DFT results

## elementary step RuCl₂(CO)* + * → RuCl₂* + CO* on Ru(0001)
harmonic transition-state theory on RPBE//rev-vdW-DF2 results
log10(k1/s⁻¹), forward step, T = 200 °C: 12.7
log10(k1/s⁻¹), forward step, T = 300 °C: 12.7
log10(k1/s⁻¹), forward step, T = 400 °C: 12.8
log10(k_rev/s⁻¹) at 300 °C, per site at unit coverages: 6.7

## HfO₄Si [I4₁/amd], As_{O} center, in the growth that favours it most, with chemical potentials relative to the elements of 0 eV for As and -4.47 eV for O
r²SCAN with HSE06 band edges results
remark: not converged with the cell's size; not checked against measurements
formation energy at the VBM for charge state +2: -0.43 eV
formation energy at the VBM for charge state +1: 2.30 eV
formation energy at the VBM for charge state 0: 5.50 eV
formation energy at the VBM for charge state -1: 9.81 eV
E_form (EF at midgap): 5.50 eV

## gas-phase dissociative ionization e⁻ + AlMe3(thf) → AlMe3 + THF⁺ + 2 e⁻, thf: tetrahydrofuran
PBE0-D3(BJ)//ωB97X-D3(BJ) results
remark: not checked against measurements
thermodynamic threshold (T = 0 K): 9.98 eV

## MeSH adsorbed on hydroxylated monoclinic HfO2(-111), with 2.3 terminal OH and 2.3 bridging OH per nm², coverage 0.76 per nm², intact
r²SCAN+rVV10 results
Bader net charge on the adsorbed molecule or its fragments: 0.04 e
vacuum level shift upon adsorption: -0.26 eV

## gas-phase reaction MoCp(allyl)(CO)2 → MoCp(allyl)(CO) + CO
ωB97M(2)//PBE0-D3(BJ) results
remark: this method missed its lab check; a ground state's spin is unsure
bond dissociation enthalpy at 298 K: 204.4 kJ mol⁻¹

## polar orthorhombic (Pca21) ZrO2 with Y on 12.5% of the cation sites and compensating vacancies on 3.12% of the O sites, with the dopants filling adjacent cation planes in turn, normal to the polar phase's a axis, stress-free, Zr28Y4O62 cell
GGA-PBEsol results
remark: not checked against measurements; the polar phase is strongly distorted
bulk modulus (Voigt–Reuss–Hill average): 195 GPa
shear modulus (Voigt–Reuss–Hill average): 86 GPa

## one absorbed water molecule (undissociated or split into a hydroxyl pair) in amorphous InGaZnO₄ at a reduced mass density of 4.75 g/cm³, at a site beside a void where it rests at charge 0 as two hydroxyls, with O bonded to Zn at 2.08 Å, In at 2.22 Å, Zn at 2.23 Å, and O bonded to Zn at 2.01 Å, In at 2.36 Å, In at 2.37 Å, Fermi level at the conduction band minimum, against water vapour
HSE results
remark: a learned potential made the glass; not checked against measurements, and a related check on crystals missed; without dispersion; one site in one model
E_f (q = 0): -1.45 eV

## α-cristobalite SiO2(101) with 2.4 OSiMe3 and 2.4 OH per nm², F atom (in C4F6; bonded to C; F-C 1.38 Å; one of 3 alike) of reacted hexafluorobutadiene (turned into C5H3F6 (with CH3 from the slab, on Si)), coverage 0.61 per nm²
HSE06 ΔSCF on r²SCAN+rVV10 geometries results
remark: its lab check passed, but had no case like this; one of several forms of this termination; other products may be lower
F 1s core-electron binding energy (CEBE) from the adsorbate-free substrate's vacuum level on a scale anchored to one measured line: 691.67 eV

## hydrogenated amorphous silicon carbonitride (SiCN:H) with 39% H (modelled as Si36N22C28H54), reaction Si-N + CH3OH → Si-OCH3 + H-N of one molecule with one Si-N bond, at one 1.79 Å bond picked for a low product, with the attacked Si bonded to 4 N, and the leaving N to 3 Si at angles of 112° and 127° to the bond
r²SCAN+rVV10 results
remark: the glass is a bond-switching model
change in zero-point energy on forming the prereaction complex from the gas-phase molecule and the empty glass: 0.03 eV
ZPE correction to the TS energy (relative to the gas-phase molecule and the empty glass): -0.05 eV
ZPE correction to ΔE_rxn (relative to the separated gas molecule and glass): 0.08 eV

## reaction CHCl₂I(g) + e⁻ → CHCl₂(g) + I⁻(g)
CCSD(T)//ωB97X-D3(BJ) results
remark: not checked against measurements
thermodynamic threshold (T = 0 K): -1.08 eV

## interstitial N at the metastable form of the coincidence interface of IrAl(110) with O-terminated α-quartz SiO2(0001), one solute atom per 1.27 nm², matched at 10:6 surface cells, rotated by 0°, SiO2 strained by 1.4% and -0.6%
GGA-PBEsol results
remark: not checked against measurements; an idealized interface, with no sites tried inside the SiO2; the partner has distorted; the clean interface may be only metastable
E_seg at the most stable site, relative to a bulk IrAl interstitial site (negative = bound): -3.58 eV

## bare W(110) surface, ordered monolayer of the amine C10H6F17N (R-NH2 → RNH2*, R = 1H,1H,2H,2H-perfluorodecyl), 3.54 molecules per nm², 1 per cell
optB88-vdW on rev-vdW-DF2 geometries results
remark: this kind of calculation missed its lab check; such changes were mostly too negative; noisy by about 0.05 eV
work function shift relative to the uncoated surface: -1.35 eV